Task: estimate the rev-vdW-DF2 result for the reaction Ti(N(CH3)2)3Cp(g) + 1/2 Si2Cl6(g) → TiSi(s) + 4 C2H4(g) + 3 HCN(g) + 1/2 H2(g) + 3 HCl(g) (remark: this method missed its lab check, putting depositions too far uphill).
Answer: reaction energy without zero-point or thermal corrections 10.30 eV, ΔG at 200 °C with each gas at 1 bar 2.85 eV, ΔG at 300 °C with each gas at 1 bar 1.49 eV and ΔG at 400 °C with each gas at 1 bar 0.14 eV

Task: estimate the DFT-HSE06 result for a Si dangling-bond defect with one Si-O and two Si-Si back bonds near the interface between the HfO2/SiO2 gate dielectric and Si(001) (model 2) (0.5 Å into the Si from interface 1, the upper (001) face of Si against SiO2, total charge -1, reaction: Si-H + H in a bond of the channel → bare Si + H2) (remark: one path at one site in one model; the bonds that change differ from those named; an end point may not be fully relaxed; the reactants have a lower arrangement; the products have a lower arrangement; this method missed its lab check).
Answer: reaction energy ΔEr (EFS − EIS) 0.21 eV